We ran GAM on WMo in Fd-3m and found that its formation energy is 0.00 eV/atom.

We ran PET-OMat-S (machine-learned potential) on Sn7SSe5Te in R3m and found that its formation energy is -0.41 eV/atom.